DFT results

Compound & Space group & Case & Theory & Remark & Result \\
\hline
PbSi$_2$Ge$_3$ & No. 21 & +3% (010) biaxial strain & GGA-PBE & - & longest center-to-vertex distance in the Pb coordination polyhedron 2.730 Å; strain perpendicular to the (010) plane -2.429 % \\
Pb$_6$SSe$_2$Te$_3$ & No. 5 & +0.8% (100) biaxial strain & GGA-PBE & - & longest center-to-vertex distance in the Pb coordination polyhedron 3.452 Å; strain perpendicular to the (100) plane -0.648 % \\
Pb2SnS2Se & Imm2 & -1% uniaxial strain along [100] & GGA-PBEsol & - & longest center-to-vertex distance in the Pb coordination polyhedron 3.048 Å; average lateral strain 0.328 % \\
Pb3ZrTi2O9 & Pm & +1.5% biaxial strain in the (001) plane & GGA-PBEsol & doubtful & longest center-to-vertex distance in the Pb coordination polyhedron 2.874 Å \\